Simulation summary

r²SCAN+rVV10 predicts that RaCl₂ (Fm3̄m, No. 225) has an energy above the hull (EAH) of 15 meV atom⁻¹, a cohesive energy per atom of 4.39 eV atom⁻¹, a density ρ of 4.72 g cm⁻³ and a formation energy with SOC of -2.951 eV atom⁻¹. Measurements on RaCl2 (Pnma) find a density of 4.91 g/cm³.